First-principles data

Cu2Sn in P4/nmm, Cd substituting for Sn, 1 in 8 by r²SCAN+SOC → D(E) averaged from about 0.4 eV below to about 0.4 eV above EF 0.313 states/eV per atom
Mg4Ag4Bi3Sb in I4mm, tetragonal by OFR2 (remark: doubtful: it includes the strain energy of another functional's geometry) → ΔEf -0.13 eV per atom
ScNi2 in Fd-3m by PBEsol (remark: doubtful: the average over energy may be far from the value at the Fermi level itself, and can even change the other way) → D(E) averaged from about 0.4 eV below to about 0.4 eV above EF 0.803 states/eV per atom
LaCoPO, (100) film, about 10 Å thick, with Lu for the outermost La by PBEsol → mean nearest-neighbour (NN) spacing 2.161 angstrom, z_max − z_min of the atomic positions 7.974 angstrom, nearest-neighbour distance from a substitution site to the rest of the slab 2.118 angstrom
CsRbSe6 in P1, triclinic by HSE06 → ΔEf -0.58 eV per atom
Y8Te in P-62m, hexagonal, bismuth-for-yttrium substitution (12-fold site), substituted fraction x = 1/24 by HSE06 → substitution energy -0.63 eV
RuAsSe in P21/c, (100) surface, 11.2 Å film by HISS → ionization energy 5.67 eV
ZrVSe4 in P2_1, monoclinic by PBEsol+DMFT → max. long-lived d moment (PM state) 1.273 μB, instantaneous d-shell moment (maximum over sites) 2.078 μB